Calculated properties

Formula  Space group  Case  Theory  Remark  Result
Hf-Pd-Cd-Zn compound HfPdCdZn  Pmmm  -  DFT-PBEsol  -  ρ_calc 11.15 g/cc; average nearest-neighbor distance 2.793 Å; a 3.290 Å; unit-cell parameter b 4.515 Å; lattice parameter c 4.639 Å; mean Hf–neighbor distance (12 nearest neighbors) 2.958 Å
MgZnPI  Pm  1 + 1 superlattice  DFT-PBEsol  -  ρ_calc 3.762 g/cc; average nearest-neighbor distance 2.454 Å; a 7.260 Å; unit-cell parameter b 4.138 Å; lattice parameter c 7.667 Å; interaxial angle β in the conventional cell 108.4 degrees
HfMoC2 (hafnium molybdenum carbide)  P-3m1  -  DFT-r2SCAN  -  N(E) within ~0.4 eV of E_F 0.385 states/eV per atom
BaNiPdAs2 (barium nickel palladium arsenide)  P2_1/m  1 + 1 superlattice  DFT-r2SCAN  -  N(E) within ~0.4 eV of E_F 0.616 states/eV per atom
Ge2Sb2S5  -  sheet  PET-OMat-S (machine-learned potential)  doubtful: it includes the strain energy of another functional's geometry  formation enthalpy -0.21 eV per atom
ordered In0.5Ga0.5Se  -  two-dimensional structure, two layers, turned 180°, Se over Se  PBE+D3(BJ)  doubtful  ionisation energy 5.83 eV
SnMgSi2N4  Cm  -  DFT-r2SCAN  -  mean Si–neighbor distance (4 nearest neighbors) 1.746 Å
ordered Zr0.5Ti0.5Si  Pmn2_1  -  DFT-PBE  -  N(E) within ~0.4 eV of E_F 0.386 states/eV per atom